Crystal; Space group; Functional; Remark; Energy relative to the composition-weighted average of Cs2As3 and Cs2P3 in their Fmmm forms [meV per atom]
monoclinic Cs4AsP5; Cm; DFT-HSE06; doubtful: the cell and its end members may not have kept one structure; 9.973